Crystal	Space group	Theory	Theoretical absorption onset relative to the band gap [eV]	Photon energy at which the direct absorption coefficient reaches 10 μm⁻¹ [eV]	Direct contribution to the absorption coefficient at 589 nm [per μm]	Ideal solar cell efficiency η (thickness L = 0.5 μm, direct absorption) [%]
LiLa2ScS5	Cmc2_1, no. 36	r²SCAN shifted to the HSE06 gap	0.50	3.32	0.96	15.7
PbBiO2I (lead bismuth oxyiodide)	Cmcm, no. 63	r²SCAN shifted to the HSE06 gap with spin–orbit coupling	0.32	3.27	0.00	5.7
MnO2	Pbcn	r²SCAN+U shifted to the HSE06 gap	0.35	2.80	0.00	8.5
YSe2	Immm	r²SCAN+rVV10 shifted to the HSE06 gap	0.77	3.35	1.9	12.9
FrAuPo	Pmma, no. 51	r²SCAN shifted to the HSE06 gap with spin–orbit coupling	0.03	2.06	12	31.2
Sr2BiInS5	Cmc2_1, no. 36	r²SCAN shifted to the HSE06 gap with spin–orbit coupling	0.43	2.72	0.00	9.5
Tl3SbS3	R3m	r²SCAN shifted to the HSE06 gap with spin–orbit coupling	0.20	2.29	8.3	22.6
Cu2CoGeSe4	Pmn2_1, no. 31	r²SCAN shifted to the HSE06 gap	0.15	1.61	25	29.2
WMoTe3Se	P3m1	r²SCAN shifted to the HSE06 gap with spin–orbit coupling	0.78	1.66	29	5.7
Li3Y2MnS6	P-1, no. 2	r²SCAN shifted to the HSE06 gap	0.21	2.59	6.2	25.9
CuZn2SbSe4	I-42m, no. 121	r²SCAN+rVV10 shifted to the HSE06 gap	0.73	1.77	36	13.9
Ca4NH5	Immm	r²SCAN shifted to the HSE06 gap	0.61	3.57	0.00	4.6